Calculated properties

methylated amorphous SiO₂ with 2.8 Si-CH₃/nm² and 1.4 OH/nm² (model of SiOCH), p-toluidine adsorbed, supercell area 1.45 nm², p_gas = 10 Pa / transition-state theory on r²SCAN+rVV10 (remark: not checked against measurements; one patch of a glass that a learned potential made; the slab may have a lower form) / log10 of the equilibrium fractional coverage by the intact molecule at 250 °C, ignoring reactions -5.1